Simulation summary

Formula & Symmetry & Functional & Magnetization M [μB per atom] \\
\hline
BiPd$_4$Mg$_3$ & R-3m & r2SCAN+rVV10 & 0.00 \\